[GGA-PBE] ferroelectric LiTaO3 (space group R3c), (11-20) surface, 5.2 Å film: EA = 2.5 eV